Calculated properties

Compound  Case  Functional  Bader charge of Si (ground state) [e]  Change in the Bader charge of Si (from the perfect crystal) [e]
4H-SiC  silicon-site beryllium adjacent to carbon-site phosphorus, 4H polytype, charge -1, on the Si site with 4 C at 1.89 to 1.90 Å and the C site with 4 Si at 1.89 Å, atom: Si with 3 C at 1.86 to 1.87 Å and 1 P at 2.14 Å, 2.1 Å from the defect  r2SCAN meta-GGA  2.65  -0.08